At the HSE06 on r2SCAN geometries level, an O atom (bonded to 2 In and 1 Zn; 1.60 Å from the defect) at interstitial H (charge +1; as a hydroxyl; nearest metals Zn at 2.4 Å, In at 2.5 Å, In at 2.7 Å, In at 2.7 Å and Zn at 3.6 Å) in a-InGaZnO$_{4}$ (low density, 5.24 g/cc) (remark: such values missed their lab check; a learned potential made the glass) shows an oxygen-17 quadrupolar coupling C_Q of 4.45 MHz.